DFT results

Compound, Case, Method, Remark, Result
"atomic F adsorbed on fluorinated hexagonal La2O3(0001), with 15.0 F per nm²", coverage 0.83 per nm², ωB97M-V//r2SCAN+rVV10, "not checked against measurements; one of several forms of this termination; the surface is metastable, as it has a lower form; a bond of the surface opens", "ΔE_ads (negative means binding) -2.84 eV; adsorption energy E_ads, with ½ E(F2) as the adsorbate reference -2.02 eV"
NH3 adsorbed on Mo(110) precovered with 4.5 N(CH3)2 per nm², 1.12 nm² cell, rev-vdW-DF2, "this method missed its lab check on clean surfaces; the layer rearranges into a higher form than its reference, and a lower one may exist", "binding energy to the surface (negative if bound) -0.50 eV; change in adsorbate binding energy from the clean surface (positive = weakened, negative = strengthened) 0.62 eV"
"acetic acid adsorbed on Si(100)-(2×1), with one F on each dimer atom", "not dissociated, surface concentration 0.85E14 cm-2", HSE06-D3//r2SCAN+rVV10, "not checked against measurements; at best metastable, as a reacted form is lower in r2SCAN+rVV10", ΔE_ads (negative means binding) -0.68 eV
"I2 on Si-terminated RhSi(011) in the MnP structure, indexed with b < a < c", -, RPBE//rev-vdW-DF2, "the same calculation in rev-vdW-DF2 missed its lab check; some starts fell apart, so it may be short-lived", binding energy to the surface (negative if bound) -0.61 eV; formation energy ΔEf with respect to gaseous HI and H2 -0.53 eV
"hexafluoroacetylacetone (enol) adsorbed on bare NiSi(010), in the setting Pnma, whose b is the shortest axis", "not dissociated, surface concentration 0.89E14 cm-2", r2SCAN+rVV10, "not checked against measurements; the thin slab distorts; the surface is metastable, as it has a lower form", ΔE_ads (negative means binding) -3.09 eV
"Ge(OEt)4 adsorbed on hydroxylated α-Al2O3(0001), with 15.3 bridging OH per nm²", "not dissociated, surface concentration 0.73E14 cm-2", ωB97M-V//r2SCAN+rVV10, not checked against measurements, ΔE_ads (negative means binding) -1.23 eV
"Mo(NtBu)2(NMe2)2 adsorbed on TiN(111), with a full layer of O in the places of the next N, and H on one O in three", "coverage 0.62 per nm², intact", vdW-DF2, "not checked against measurements; an idealized termination; at best metastable, as a reacted form is lower in r2SCAN+rVV10", ΔE_ads (negative means binding) -0.86 eV
Rh(acac)(CO)2 adsorbed on Rh(111) precovered with 3.8 NH per nm², "1.57 nm² cell, acac: acetylacetonate", rev-vdW-DF2, this method missed its lab check on clean surfaces, "binding energy to the surface (negative if bound) -2.84 eV; change in adsorbate binding energy from the clean surface (positive = weakened, negative = strengthened) 0.44 eV"
Pt(MeCp)Me3 adsorbed on bare W(110), "coverage 0.88 per nm², intact", r2SCAN+rVV10, "this method missed its lab check; partly dissociated, with a bond stretched by over 18%; at best metastable, as a reacted form is lower in r2SCAN+rVV10", ΔE_ads (negative means binding) -2.78 eV
"acetylacetone (enol) adsorbed on Si0.5Ge0.5(100), with OH on each dimer's Si and H on its Ge, on alternate sides of the row", "not dissociated, surface concentration 0.82E14 cm-2", HSE06-D3//r2SCAN+rVV10, "not checked against measurements; one random arrangement of the alloy; at best metastable, as a reacted form is lower in r2SCAN+rVV10", ΔE_ads (negative means binding) -0.92 eV
SiMe3Cl adsorbed on amorphous Si3N4 with 4.3 NH2 and 4.3 NH per nm², "not dissociated, surface concentration 0.86E14 cm-2", ωB97M-V//r2SCAN+rVV10, "not checked against measurements; one small patch, and a learned potential made the glass; the surface is metastable, as it has a lower form", ΔE_ads (negative means binding) -0.59 eV
iPrOH adsorbed on bare RuAl(110), "coverage 1.00 per nm², intact", vdW-DF2, the same calculation in r2SCAN+rVV10 missed its lab check, ΔE_ads (negative means binding) -0.64 eV
cyclic CH(CH2CH3)CH2CH2CH2CH2CH2 adsorbed on the Ru(0001) surface, -, rev-vdW-DF2, this method missed its lab check, binding energy to the surface (negative if bound) -0.92 eV; formation energy ΔEf with respect to gaseous CH4 and H2 4.08 eV
HfCl4 on 1 ML OH-capped 4H-SiC(0001) (one OH atop each top Si), "not dissociated, surface concentration 1.02E14 cm-2", ωB97M-V//r2SCAN+rVV10, not checked against measurements; an idealized termination, ΔE_ads (negative means binding) -0.48 eV
"H2Se/Ge(100)-p(2×2), clean surface with buckled dimers", "not dissociated, surface concentration 0.78E14 cm-2", ωB97M-V//r2SCAN+rVV10, "the same calculation in r2SCAN+rVV10 missed its lab check; at best metastable, as a reacted form is lower in r2SCAN+rVV10", ΔE_ads (negative means binding) -0.82 eV
Al(N(CH3)2)2Cl(ads) on aluminum/iridium-terminated IrAl(110), -, r2SCAN+rVV10//rev-vdW-DF2, the same calculation in rev-vdW-DF2 missed its lab check, "binding energy to the surface (negative if bound) -3.19 eV; formation energy (reference states: Al(s), CH4(g), NH3(g), HCl(g), H2(g)) -0.55 eV"